DFT results

According to HSE06, the Y_Zr–Y_Zr complex in monoclinic O₂Zr [P2₁/c, monoclinic] (charge -1, spin 1/2, about C1 symmetry, nucleus: Zr with 7 O at 2.06 to 2.24 Å, 2.12 Å from the atom with the most spin) (remark: this charge is never the stable one; the isotropic part lacks core polarization) has an anisotropic component (A∥ − A_iso)/2 of the ⁹¹Zr hyperfine tensor of 0.60 MHz.